DFT results

beta-Ti3Au [Pm-3n] by r2SCAN => site magnetic moment (max.) 0.28 μB, μ0M 0.00 T, absolute value of the spin polarization at EF 0.00 %, energy of the lowest non-ferromagnetic order relative to the ferromagnetic state -4 meV per magnetic atom
tetragonal GdRbS₄ [P4/nbm, no. 125] by r2SCAN+rVV10 => site magnetic moment (max.) 6.99 μB, μ0M 0.00 T, energy of the lowest non-ferromagnetic order relative to the ferromagnetic state -4 meV per magnetic atom